First-principles data

We ran PBEsol on La3Y3Zn3AlSn2 (Imm2) (on the lattice of La3Y3Zn3AlGa2) (remark: without LO-TO splitting) and found that its top zone-centre optical mode is 252 cm^-1.

When BaAu2 (P6/mmm) is calculated with PBEsol (remark: without LO-TO splitting), the top zone-centre optical mode is 115 cm^-1.